1. rubidium hydrosulfide [R3m, #160]: PBEsol formation energy per atom -0.79 eV atom⁻¹ [experiment: RbHS (R-3m): formation enthalpy -62.4 kcal/mol (298 K)]